Calculated properties

When a Nb_Al center in α-aluminum(III) oxide (space group R-3c) (charge 0, spin 1, about C3 symmetry, nucleus: O with 3 Al at 1.84 to 2.01 Å and 1 Nb at 2.12 Å, 2.12 Å from the atom with the most spin, mean of 3 alike) is calculated with DD-PBE0 on HSE06 geometries, the isotropic ¹⁷O hyperfine coupling a is -1.07 MHz, the axial ¹⁷O hyperfine coupling b (A∥ = a + 2b) is -1.27 MHz, the quadrupole coupling eQVzz/h of ¹⁷O is 2.64 MHz and the net spin on the atom (in its Voronoi cell) is 0.044 electrons. We ran DD-PBE0 on HSE06 geometries on a Sr_Hf center in o-hafnium(IV) oxide (space group Pca2₁) (charge -1, spin 1/2, about C1 symmetry, nucleus: O with 1 O at 2.07 Å, 2 Hf at 2.08 Å and 1 Sr at 2.33 Å, with the most spin) (remark: this charge is never the stable one; the electron may be partly the host's own) and found that its isotropic ¹⁷O hyperfine coupling a is -51.2 MHz, its axial ¹⁷O hyperfine coupling b (A∥ = a + 2b) is -95.4 MHz, its quadrupole coupling eQVzz/h of ¹⁷O is -9.79 MHz and its net spin on the atom (in its Voronoi cell) is 0.587 electrons. We ran HSE06 hybrid DFT on the Si_Zr–Hᵢ pair in monoclinic zirconium(IV) oxide (charge 0, spin 1/2, about C1 symmetry, nucleus: O with 1 Si at 1.66 Å and 2 Zr at 2.15 to 2.20 Å, 1.66 Å from the atom with the most spin) (remark: this charge is never the stable one) and found that its isotropic ¹⁷O hyperfine coupling a is -56.0 MHz, its axial ¹⁷O hyperfine coupling b (A∥ = a + 2b) is -13.0 MHz, its quadrupole coupling eQVzz/h of ¹⁷O is -2.89 MHz, its field-gradient asymmetry η is 0.60, its net spin on the atom (in its Voronoi cell) is 0.075 electrons and its net s spin on the atom (in its PAW sphere) is 0.007 electrons.